DFT results

crystal & system & theory & remark & result \\
\hline
reaction Ru(C6H6)(chd)* → Ru(C6H6)* + chd* on Ru(0001) precovered with 7.5 CO per nm² & 1.59 nm² cell, chd: 1,3-cyclohexadiene & harmonic transition-state theory on RPBE//rev-vdW-DF2 & the barrier may be too high, as the path starts above the reactants' lowest state; the path may rise further; only an estimate, as no saddle converged; may be too fast, as any rise to the separated fragments isn't counted; the reactant is unbound in this method, so this means little & log10 of the forward rate constant in s⁻¹ at 200 °C -15.4; log10 of the forward rate constant in s⁻¹ at 300 °C -10.4; log10 of the forward rate constant in s⁻¹ at 400 °C -7.0 \\
the reaction Hf(HCl)Cp2(NH)Cl* → HfCp2(NH)Cl* + HCl* on Hf/N-terminated HfN(100) & - & harmonic transition-state theory on rev-vdW-DF2 & this method missed its lab check on barriers; an adsorbate's ring lies on the surface, and has nearly left its metal; the barrier may be far too high, as the path may not begin at the reactant's lowest pose; a reactant or product has no intact minimum & log10 of the forward rate constant in s⁻¹ at 200 °C -5.7; log10 of the forward rate constant in s⁻¹ at 300 °C -2.3; log10 of the forward rate constant in s⁻¹ at 400 °C 0.1 \\
reaction AlH3(N(CH3)3)* → AlH3* + N(CH3)3* on Al-terminated θ-CuAl2(001) precovered with 1.1 iPr-amd per nm² & 1.83 nm² cell, iPr-amd: N,N'-diisopropylacetamidinate & harmonic transition-state theory on rev-vdW-DF2 & this method missed its lab check on clean surfaces' barriers; may be too fast, as any rise to the separated fragments isn't counted & log10 of the forward rate constant in s⁻¹ at 200 °C 6.3; log10 of the forward rate constant in s⁻¹ at 300 °C 7.6; log10 of the forward rate constant in s⁻¹ at 400 °C 8.5; common logarithm of the reaction probability per surface collision from the gas phase at 300 °C, layer blocking not included 0.0 \\
reaction Al(CH3)2Cl* → Al(CH3)Cl* + CH3* on Al-terminated γ-TiAl(110) precovered with 8.8 Cl per nm² & 1.37 nm² cell & harmonic transition-state theory on r²SCAN+rVV10//rev-vdW-DF2 & the same calculation in rev-vdW-DF2 missed its lab check on clean surfaces' barriers; the surface itself rearranges; the layer rearranges into a lower form than its reference; an adsorbed state may be short-lived; the layer has a lower arrangement that the search missed; the barrier may be far too high, as the path may not begin at the reactant's lowest pose; the saddle has no imaginary mode on a rigid slab; counts from the reactant's rearranged layer; the top may be too high, as its layer is in a higher form than the reactant's; the search may have missed a lower arrangement of the layer; may include a further rebuilding of the surface; the layer is metastable; the saddle is mainly another motion than the bond's breaking; the slab's lower magnetic state isn't used; may be too fast, as any rise to the separated fragments isn't counted & log10 of the forward rate constant in s⁻¹ at 200 °C -6.9; log10 of the forward rate constant in s⁻¹ at 300 °C -4.1; log10 of the forward rate constant in s⁻¹ at 400 °C -2.0 \\